Simulation summary

Compound & Case & Theory & Remark & Result \\
\hline
H-covered Si(110) with one adatom bound to each topmost Si & etch step (*Si)(*SiH)SiCl2 → the surface without it + SiCl2(g) (SiCl2 leaving; once the site has reacted with 1 HCl), supercell cross-section 1.25 nm² & rev-vdW-DF2//r2SCAN+rVV10 & r2SCAN+rVV10 missed its lab check on barriers & activation barrier 1.38 eV; backward barrier from the surface-bound products 0.63 eV \\
C$_2$H$_2$* dissociation to 2 CH* on Ir(111) pre-covered with 15.5 Zn atoms/nm² & cell cross-section 1.03 nm^2 & RPBE//rev-vdW-DF2 & the saddle has no imaginary mode on a rigid slab & transition-state energy relative to the adsorbed reactant 2.30 eV; E$_a$,rev (from separately adsorbed products) 0.42 eV; apparent activation energy relative to the gas-phase reactant 2.23 eV \\
a free-standing (100) film of 6 cation layers cut from monoclinic (P21/c) HfO2 & 1×2 cell, bare & PBEsol on r2SCAN+rVV10 geometries & not checked against measurements & E$_{surf}$ (mean of both faces) 1.8 J/m2; relative energy ΔE referenced to monoclinic P21/c bulk 513.6 meV per cation; size of the vacuum-level shift from one face to the other 0.00 eV \\
ZrO$_2$:Ge (polar orthorhombic, Pca2_1) with Ge on 6.25% of cation sites and 3.12% of O sites vacant, the vacancies uncompensated & fully relaxed, one Zr$_{30}$Ge$_2$O$_{62}$ special quasirandom structure (SQS), single-domain, x_1 along the long axis and x_3 along P, with P referenced to fluorite & r2SCAN+rVV10 & not checked against measurements; functionals disagree widely & piezoelectric coefficient d$_{33}$ -3.9 pm/V; effective piezoelectric coefficient d33,f of a clamped film along c -6.17 pm/V \\
OH-terminated amorphous TiO$_2$ (4.1 OH nm⁻²) & reaction O-H* + MoCl5 → O-MoCl4* + HCl at a full inhibitor layer of butanethiol (bound by BuSH + OH* → C4H9S* + H2O; 2.7 per nm²), simulation cell cross-section 1.46 nm² & optB88-vdW//r2SCAN+rVV10 & not checked against measurements; one patch of a glass that a learned potential made; other bonds change too & ΔE, separated reactants → separated products 0.02 eV \\
rocksalt MgO & point defect As$_{O}$, charge state -1, free-carrier scattering neglected & HSE06 (partly with r2SCAN force constants) + T-matrix and Boltzmann transport & the same calculation in r2SCAN missed its lab check on dopants that give free carriers; the defect's scattering is probably a little low & defect concentration for a 10% reduction in lattice thermal conductivity at room temperature 1.5e+19 cm⁻³; defect concentration for a 50% reduction in lattice thermal conductivity at room temperature 2.5e+20 cm⁻³ \\
non-crystalline In-Ga oxide of metal composition In:Ga = 1:2 & O atom (bonded to 1 In and 2 Ga at 1.85 to 2.09 Å), non-defective cell, melt-quench realization 2 & r²SCAN & such values missed their lab check; a learned potential made the glass & oxygen-17 quadrupolar coupling C_Q 5.91 MHz; asymmetry parameter of the nuclear quadrupole interaction 0.60 \\
an isolated pair of neutral Ar and As atoms & lowest electronic state found, head-on collision, by centre-of-mass energy & scalar-relativistic Hartree-Fock & not checked against measurements & apsis of the collision at 1 eV 2.647 Å; apsis of the collision at 3 eV 2.237 Å; apsis of the collision at 10 eV 1.661 Å; apsis of the collision at 30 eV 1.343 Å; apsis of the collision at 100 eV 1.032 Å; apsis of the collision at 300 eV 0.753 Å \\